With DFT-HSE06, we obtain for TiAgAu (I4mm, no. 107) a lowest optical phonon at the zone centre (negative if imaginary) of 124.6 cm⁻¹.

With DFT-r2SCAN, we obtain for Ti3Mo3Ge2Si (P-62m, no. 189) (-1% [0001] uniaxial strain) a lowest optical phonon at the zone centre (negative if imaginary) of 128.0 cm⁻¹.